According to LDA, monoclinic zirconium oxide (P2_1/c, monoclinic) (under uniaxial strain of -1% in the [001] direction) has a first-shell Zr bond distance (max.) of 2.213 Å and an average transverse strain of 0.177 %.
At the PBE level, ordered Hf0.75Zr0.25N (Cmmm, orthorhombic) (under uniaxial strain of +1% in the [001] direction) shows a first-shell Zr bond distance (max.) of 2.315 Å and an average transverse strain of -0.279 %.
According to PBEsol, ZrHfGe2Se8 (C222, orthorhombic) has a first-shell Zr bond distance (max.) of 2.643 Å.
At the r²SCAN level, NbTi2Zr2N5 (Immm, orthorhombic) (under biaxial strain of -1.5% in the (100) plane) shows a first-shell Zr bond distance (max.) of 2.288 Å and a (100) out-of-plane strain of 1.196 %.
According to PBEsol, Hf5Zr2C7 (C2/m) (-3% biaxial strain in the (100) plane) has a first-shell Zr bond distance (max.) of 2.306 Å and a (100) out-of-plane strain of 1.721 %.
According to PBEsol, ZrSnSi2O8 (Immm) (-1.5% biaxial strain in the (001) plane) has a first-shell Zr bond distance (max.) of 2.097 Å and a (001) out-of-plane strain of 0.296 %.
According to PBE, Zr2HfTaGe4 (Pmmm) (-1% biaxial strain in the (010) plane) has a first-shell Zr bond distance (max.) of 2.714 Å and a (010) out-of-plane strain of 0.766 %.
According to PBE, Re2ZrHfSi2 (Amm2, orthorhombic) (under uniaxial strain of -0.75% in the [100] direction) has a first-shell Zr bond distance (max.) of 3.003 Å and an average transverse strain of 0.203 %.
According to LDA, ordered Zr0.5Ti0.5Si (Pmc2_1, orthorhombic) (under uniaxial strain of -2% in the [100] direction) has a first-shell Zr bond distance (max.) of 2.863 Å and an average transverse strain of 0.617 %.
According to PBEsol, Ti2ZrHfO8 (Pm, monoclinic) (under uniaxial strain of +2% in the [001] direction) has a first-shell Zr bond distance (max.) of 2.132 Å and an average transverse strain of -0.843 %.
According to PBE, NbZrHfN3 (Imm2, orthorhombic) (under biaxial strain of +2.25% in the (100) plane) has a first-shell Zr bond distance (max.) of 2.329 Å and a (100) out-of-plane strain of -1.543 %.
At the PBEsol level, Zr2HfO6 (Immm, orthorhombic) (pressure: 4.5 GPa) shows a first-shell Zr bond distance (max.) of 2.184 Å and a change in cell volume of -1.652 %.